First-principles data

ordered Sb2S0.5Se1.5Te (R3m) by HSE06+D3 -> lattice parameter a 4.067 Å, length of lattice vector c 59.10 Å, D_calc 5.952 g/cm3, average nearest-neighbor distance 2.846 Å, minimum first-shell coordination distance d_min of Se 2.784 Å, distance from selenium to the furthest atom in its first coordination sphere 2.990 Å
Gd4BiSbO4 (P4/mmm) by DFT-r2SCAN -> mean density of states in a window of roughly ±0.2 eV centred on E_F 0.134 states/eV per atom, spin polarisation of the electronic states near the Fermi level -2.65 %, Voigt–Reuss–Hill shear modulus 34.71 GPa, Young's modulus (Voigt–Reuss–Hill average) 89.99 GPa, C11 134.8 GPa, C12 70.53 GPa